Calculated properties

compound  system  functional  remark  result
OH-terminated α-cristobalite SiO2(101) with 4.9 OH nm⁻² as single silanols  reaction O-InMe2* + N2O → O-InMe(OMe)* + N2 (oxidant's insertion; following O-H* + InMe3 → O-InMe2* + CH4; the grafted In is bonded to one O and one OH of the surface), simulation box cross-sectional area: 1.63 nm2  rev-vdW-DF2//r2SCAN+rVV10  not checked against measurements  adsorption energy prior to reaction (negative values indicate binding) -0.21 eV; reaction energy after byproduct desorption, relative to the separated reactants -2.45 eV; relative energy of the adsorbed product state before desorption (separated reactants = 0) -2.60 eV; energy required to desorb the gaseous product 0.15 eV
Ge(100)-(2×1), with one H on each dimer atom  etch step (*Ge)2(*GeH)GeCl + HCl(g) → (*Ge)(*GeH)GeCl2 + *GeH (HCl breaking the Ge-Ge back bond), 1.28 nm² cell  r2SCAN+rVV10  not checked against measurements  pre-reaction adsorption energy (negative = favorable) -0.31 eV; reaction energy from separated reactants to product 0.13 eV
fluorinated (0001)-oriented alpha-phase Al2O3, fluorine areal density 10.2×10¹⁴ cm⁻²  ligand transfer F* + NbCl5 → Cl* + NbFCl4, which hands Cl to a top Al atom (originally bonded to 2 O and 2 F), periodic surface cell, 1.37 nm² in area  HSE06-D3(BJ)//r2SCAN+rVV10  not checked against measurements; the starting site has a lower form  pre-reaction adsorption energy, negative for a bound state -1.40 eV; reaction energy ΔE = E(separated products) − E(separated reactants) -0.06 eV; reaction energy with products still adsorbed, relative to the separated reactants -1.34 eV; energy change on desorption of the gaseous product 1.28 eV